According to rev-vdW-DF2, a layer of NH adsorbed on the silicon-terminated (10$\bar{1}$1) face of hexagonal-phase MoSi$_{2}$ (1.07 nm² cell) (remark: not checked against measurements) has a mean formation energy per adsorbate (0.9 per nm², against NH3(g) and H2(g)) of -0.66 eV, a mean formation energy per adsorbate (5.6 per nm², against NH3(g) and H2(g)) of -0.68 eV, a mean formation energy per adsorbate (7.5 per nm², against NH3(g) and H2(g)) of -0.66 eV, a mean formation energy per adsorbate (9.4 per nm², against NH3(g) and H2(g)) of -0.63 eV and a mean formation energy per adsorbate (11.2 per nm², against NH3(g) and H2(g)) of -0.56 eV.

According to optB88-vdW//rev-vdW-DF2, molybdenum (110) substrate carrying an adsorbed layer of atomic silicon (1.12 nm² cell) has a mean formation energy per adsorbate (0.9 per nm², against SiH4(g) and H2(g)) of -1.05 eV, a mean formation energy per adsorbate (2.7 per nm², against SiH4(g) and H2(g)) of -1.11 eV, a mean formation energy per adsorbate (5.3 per nm², against SiH4(g) and H2(g)) of -1.03 eV, a mean formation energy per adsorbate (8.0 per nm², against SiH4(g) and H2(g)) of -0.92 eV, a mean formation energy per adsorbate (10.7 per nm², against SiH4(g) and H2(g)) of -0.89 eV and a mean formation energy per adsorbate (14.3 per nm², against SiH4(g) and H2(g)) of -0.78 eV.

According to rev-vdW-DF2, Ir(211) slab with an OH adsorbate layer (1.09 nm² cell) (remark: at best metastable in rev-vdW-DF2) has a mean formation energy per adsorbate (11.0 per nm², against H2O(g) and H2(g)) of -0.29 eV.

According to optB88-vdW//rev-vdW-DF2, an adsorbed layer of atomic carbon on TiSi$_{2}$(131) (C54 phase, Si/Ti-terminated, cell axes a < b < c) (1.11 nm² cell) (remark: not checked against measurements; the surface itself rearranges; lies above a mixture of thinner and denser layers in rev-vdW-DF2) has a mean formation energy per adsorbate (3.6 per nm², against CH4(g) and H2(g)) of 1.83 eV.

According to rev-vdW-DF2, Ru(0001) slab with a SiH$_{3}$ adsorbate layer (1.02 nm² cell) has a mean formation energy per adsorbate (1.0 per nm², against SiH4(g) and H2(g)) of -2.60 eV, a mean formation energy per adsorbate (5.9 per nm², against SiH4(g) and H2(g)) of -2.33 eV and a mean formation energy per adsorbate (6.9 per nm², against SiH4(g) and H2(g)) of -2.07 eV.